MACE-MPA-0 (machine-learned potential) predicts that Nb5Mn in No. 65 has a lowest optical phonon frequency at Γ (imaginary shown as negative) of 131.4 cm-1.